DFT results

1. Co3Ga2Al (P4/mmm), (110)-oriented surface, top layer Co3Ga2Al, then Co3Ga2Al: r²SCAN outward shift δz of outer Ga atoms with respect to mid-slab 0.13 Å, outward shift δz of outer Al atoms with respect to mid-slab -0.03 Å, outward shift δz of outer Co atoms with respect to mid-slab -0.01 Å
2. Sc5SiS4 (I4/m): r²SCAN shortest Sc–Si bond length 2.60 Å, shortest Sc–S bond length 2.62 Å